DFT results

- monoclinic Fe9Ge (C2/m, monoclinic), nonmagnetic calculation: BEEF-vdW (remark: doubtful: it includes the strain energy of another functional's geometry) ΔE relative to the FM-initialized calculation 324.4 meV per Fe atom
- trigonal FePtF6 (P-31c, trigonal), AFM, alternating (0001) planes: DFT-r2SCAN (remark: doubtful) ΔE relative to the FM-initialized calculation 183.8 meV per Fe atom